DFT results

formula  symmetry  method  volume-specific absorption cross-section σ<sub>abs</sub>/V of a small sphere in H₂O (400–700 nm) [μm²/μm³]  volume-specific absorption cross-section σ<sub>abs</sub>/V of a small sphere in H₂O (700–1350 nm) [μm²/μm³]
Dy-Tl compound Dy<sub>5</sub>Tl<sub>3</sub>  P6<sub>3</sub>/mcm  r²SCAN  21  5.6